Compound & Symmetry & Theory & Result \\
\hline
Al5Ir6Sc & Immm, orthorhombic & r2SCAN & dNN(Ir–Al) 2.59 Å; dNN(Sc–Ir) 2.66 Å \\
ZnMg2BaSe4 & Cmcm, orthorhombic & HSE06 & calculated bandgap 2.7 eV \\
Cs2LiMnBr6 & P-3m1 & r2SCAN+U+rVV10 & mean Bader basin volume V_Bader of Cs 37.0 Å³; mean Bader basin volume V_Bader of Li 3.7 Å³; mean Bader basin volume V_Bader of Mn 10.8 Å³; mean Bader basin volume V_Bader of Br 36.2 Å³ \\
AgTi2Te4 & P-1 & r2SCAN+rVV10 & single-crystal elastic constant C45 -1.8 GPa; single-crystal elastic constant C46 0.2 GPa; single-crystal elastic constant C56 4.1 GPa \\
Sr6As3F & Cmc21, orthorhombic & r2SCAN+rVV10 & EFG Vzz (F) -0.39 ×10²¹ V/m²; asymmetry parameter of the electric field gradient at F 0.34 \\
CH3Cl3Sn & Pnma, orthorhombic & r2SCAN+rVV10 & electron effective mass mn* (density of states) 0.74 m0; electron effective density of states (Nc) at room temperature 1.6e+19 per cm³; splitting between the lowest and second-lowest conduction bands 0.38 eV; valence-band hole effective mass 2.3 m0; density of states effective mass of holes 4.4 m0; effective valence band density of states (300 K) 2.3e+20 per cm³ \\
ScBe3As3 & R-3 & r2SCAN & mh (∥ ab) 0.23 m0; c-axis hole mass mh,c 0.24 m0 \\
NbCr & Pm-3m & r2SCAN & CIELAB lightness 81; CIELAB a* -1; color parameter b* -1; chroma C* 2 \\
Co3Gd2Si5 & Ibam, orthorhombic & r2SCAN & D(EF) 0.49 per eV per atom \\
Mn4Y3CaO12 & Pm, monoclinic & r2SCAN+U & plasma energy ħω_p 1.59 eV; √⟨v_F²⟩ 4.01 ×10⁵ m/s; ρλ 81.2 ×10⁻¹⁶ Ω m²; minimum plasma energy ħω_p 1.03 eV; maximum plasma frequency 1.92 eV; ρ × λ (best axis) 58.2 ×10⁻¹⁶ Ω m² \\
TlAcUO6 & P-31c & r2SCAN & ⟨q_Bader⟩(Tl) 1.64 e; ⟨q_Bader⟩(Ac) 2.40 e; ⟨q_Bader⟩(U) 2.98 e; ⟨q_Bader⟩(O) -1.17 e \\
La2Ni3InGe4 & P-4m2 & r2SCAN & ⟨q_Bader⟩(La) 1.51 e; ⟨q_Bader⟩(Ni) -0.42 e; ⟨q_Bader⟩(In) 0.24 e; ⟨q_Bader⟩(Ge) -0.50 e \\
CuCaSrO3 & Imm2, orthorhombic & r2SCAN & electron effective mass mn* (density of states) 4.9 m0; electron effective density of states (Nc) at room temperature 2.8e+20 per cm³; spacing of the two lowest conduction bands in the spin channel of the CBM 1.33 eV; valence-band hole effective mass 0.79 m0; density of states effective mass of holes 3.2 m0; effective valence band density of states (300 K) 1.4e+20 per cm³ \\
SnAg3Pd4 & I4/mmm, tetragonal & r2SCAN & reflectance at a wavelength of 450 nm 53 %; reflectance at a wavelength of 550 nm 57 %; reflectance at a wavelength of 633 nm 60 %; reflectance at a wavelength of 650 nm 61 % \\
Ca5Sb3 & P63/mcm, hexagonal & r2SCAN+rVV10 & bulk elastic modulus 41 GPa \\
Ir9FeHf2 & P4/mmm, tetragonal & r2SCAN & single-crystal elastic constant C11 442 GPa; single-crystal elastic constant C12 230 GPa; single-crystal elastic constant C13 232 GPa; single-crystal elastic constant C33 451 GPa; single-crystal elastic constant C44 209 GPa; single-crystal elastic constant C66 218 GPa \\
In4Zn3MgCa2 & P-4m2, tetragonal & r2SCAN & Ca-3d N(EF) per eV per Ca atom 0.36; Zn-3d N(EF) per eV per Zn atom 0.010; In-5s N(EF) per eV per In atom 0.044; In-5p N(EF) per eV per In atom 0.59 \\
TlK3I4 & I4/mmm, tetragonal & r2SCAN+rVV10 shifted to the HSE06 gap & direct-transition absorption onset at α = 1 × 10⁴ cm⁻¹ 3.62 eV; calculated offset of the absorption onset above the band gap 0.01 eV; direct-transition absorption onset at α = 10 × 10⁴ cm⁻¹ 3.89 eV; direct contribution to the absorption coefficient at 589 nm 0.00 per μm; maximum theoretical PV efficiency for a 0.5-micrometer-thick absorber (direct absorption only) 0.8 % \\
Sn2Pt2ScLa & P-3m1, trigonal & r2SCAN & single-crystal elastic constant C11 209 GPa; single-crystal elastic constant C12 124 GPa; single-crystal elastic constant C13 49.5 GPa; single-crystal elastic constant C33 138 GPa; single-crystal elastic constant C44 39.0 GPa; single-crystal elastic constant C14 12.5 GPa \\
Y3CaSr3Se8 & R-3m, rhombohedral & r2SCAN+rVV10 & n(Y 4d) per atom summed over filled states 1.9; n(Se 4p) per atom summed over filled states 5.0; band center ε_4p − EF of occupied Se states -3.91 eV \\
KCeS2O8 & P-1, triclinic & r2SCAN+U & electron effective mass mn* (density of states) 32 m0; electron effective density of states (Nc) at room temperature 4.5e+21 per cm³; spacing of the two lowest conduction bands in the spin channel of the CBM 0.00 eV; absolute energy difference between the majority- and minority-spin conduction band edges 0.88 eV; density of states effective mass of holes 28 m0; effective valence band density of states (300 K) 3.7e+21 per cm³ \\
C17H15ClN2O5 & P-1 & r2SCAN+rVV10 & E_form -0.2 eV/atom \\
In2CoTi6 & P-62m, hexagonal & r2SCAN & single-crystal elastic constant C11 153 GPa; single-crystal elastic constant C12 108 GPa; single-crystal elastic constant C13 72.0 GPa; single-crystal elastic constant C33 177 GPa; single-crystal elastic constant C44 59.7 GPa \\
WNb3Ba2O12 & R-3m, rhombohedral & r2SCAN+U & Néel temperature 5.5 K; TMF 7.5 K; Weiss temperature -7.5 K; spin-wave bandwidth 3.9 meV; maximum spin-wave velocity 3.5 km s⁻¹; magnon velocity (minimum) 1.8 km s⁻¹ \\
Sn7Cu2La6 & C2/m, monoclinic & r2SCAN & EFG Vzz (Cu) 1.03 ×10²¹ V/m²; asymmetry parameter of the electric field gradient at Cu 0.12; unsigned quadrupole coupling constant (QCC) of Cu 5.46 MHz; highest ν_NQR(Cu) 2.74 MHz \\
BiGdBa2O6 & C2/m, monoclinic & r2SCAN & electron effective mass 0.50 m0 \\
NaAlNb(PO4)3 & R3c & r2SCAN & hull distance 0.0 meV/atom; cohesion energy 5.77 eV/atom; density ρ 3.12 g/cm³ \\
Rb2KTlCl4 & P2/m & r2SCAN+rVV10 shifted to the HSE06 gap & direct-transition absorption onset at α = 1 × 10⁴ cm⁻¹ 5.15 eV; calculated offset of the absorption onset above the band gap 0.12 eV; direct-transition absorption onset at α = 10 × 10⁴ cm⁻¹ 5.62 eV; direct contribution to the absorption coefficient at 589 nm 0.00 per μm; maximum theoretical PV efficiency for a 0.5-micrometer-thick absorber (direct absorption only) 0.0 % \\
Na3Ce3PaS8 & R-3m & r2SCAN+rVV10 & magnetisation μ0M 0.12 T \\
Ti3GeO & Cmcm & r2SCAN & E_form -1.5 eV/atom \\
Re2MnK3O9 & P-3m1, trigonal & r2SCAN+U & imaginary dielectric function ε2 (interband only) at 3 eV 5.6; imaginary dielectric function ε2 (interband only) at 5 eV 2.6 \\
ScCs3Se3 & C2/m, monoclinic & r2SCAN+rVV10 & E_form -1.7 eV/atom \\